When Pd-site Ag (Ag_Pd) (site 3 of 4) in keithconnite (Pd20Te7) (1 in every 20 substituted) is calculated with PBEsol, the density of electronic states g(E) within roughly 0.4 eV on either side of the Fermi level is 0.432 states/eV per atom.
When the (110) surface of Ge3C2 in Imm2 (4.9 Å film) is calculated with LDA (remark: doubtful: it includes the strain energy of another functional's geometry), the surface energy σ is 1.97 J/m².
We ran r2SCAN on Sn substituting for In in SrPtIn in P31m (1 in 9) and found that its substitutional energy is -0.09 eV.
When the (100) surface of Ag2TeI4 in I4/m (8.0 Å film) is calculated with N12-SX, the electron affinity χ is 4.20 eV.
When the Ge2 Nb3 Si1 Ti3 (10-10) surface in P-62m, #189 (film 17.7 angstroms in thickness) is calculated with HSE06, the calculated band gap E_g is 0.00 eV.
When the Ge4 Sn1 (110) surface in I41/a, #88 (H-passivated thin film, t = 9.8 Å) is calculated with LDA, the calculated minimum direct band gap is 1.253 eV.
We ran r2SCAN+rVV10 on a sheet of WSnS4 in C2/m (4 layers) and found that its density of electronic states g(E) within roughly 0.2 eV on either side of the Fermi level is 0.263 states/eV per atom.
We ran PBEsol on C3 Nb2 Ru2 in P-1, #2 and found that its density of electronic states g(E) within roughly 0.4 eV on either side of the Fermi level is 0.405 states/eV per atom.
We ran r2SCAN on Ba2Ca2ZnCd in Pm and found that its volume is 41.0 Å^3/atom.
When neutral interstitial F (F_i) in Ba2 O6 Ti1 Zr1 in Fm-3m, #225 (30-atom supercell, elemental reference states) is calculated with PBEsol, the formation energy is 0.51 eV.
When B2 Co1 Ni1 in C2/m, #12 is calculated with HSE06, the volume is 7.7 Å^3/atom.
When Cd substituting for Pd (next to 6 Al and 7 Pd) in Pd5Al3 in Pbam (5% Cd) is calculated with r2SCAN-L, the density of electronic states g(E) within roughly 0.4 eV on either side of the Fermi level is 0.348 states/eV per atom.
When a sheet of Nb2Sn3S7Se3 in Cm (1 layer) is calculated with LDA, the E_vac − E_VBM is 5.81 eV.
We ran AM05 on Se-site Bi (Bi_Se) in Al2 Se2 Te1 in I41md, #109 (1 in every 16 substituted) and found that its total magnetization of the cell is 0.999 μ_B and its max. atomic spin moment m_s is 0.258 μ_B.
When a neutral Mo vacancy (V_Mo) in C3 Mo2 Ti2 in R-3m, #166 (28-atom supercell, elemental reference states) is calculated with r2SCAN, the formation energy is 4.14 eV.
When a neutral Ni vacancy (Vac_Ni) in Ni1 Si2 Ti1 V2 in R-3m, #166 (simulation box of 24 atoms) is calculated with PBEsol, the density of electronic states g(E) within roughly 0.4 eV on either side of the Fermi level is 1.032 states/eV per atom.